Simulation summary

## TiRu₃O₈ (space group Immm)
r2SCAN results
crystal density: 6.28 g/cm³
energy relative to competing phases: 43 meV/atom
E_coh: 5.54 eV atom⁻¹
N(EF): 0.21 per eV per atom

## TiV₅W₃Ag (space group Cmme)
r2SCAN results
volume per atom: 14.8 Å³ per atom

## CuZr2O5 (space group P21/c)
r²SCAN+U+rVV10 results
volume per atom: 11.4 Å³ per atom

## Sc9Pt10 (space group I4/m)
r2SCAN results
ΔEf: -1.24 eV atom⁻¹

## Ba10CuB5N12 (space group P4/mmm)
r2SCAN results
volume per atom: 19.9 Å³ per atom

## Be₃B₇N₇Te₃ (space group P1), interstitial H
r²SCAN+rVV10, against HSE06's band edges results
defect formation energy of interstitial hydrogen in the +1 charge state for EF at the top of the valence band: 1.03 eV

## TlIn₂(BO₃)₃ (space group P3̄c1)
r²SCAN+rVV10 results
volume per atom: 10.7 Å³ per atom

## Mn₃Ge (space group P4₂/n)
r2SCAN results
volume per atom: 14.9 Å³ per atom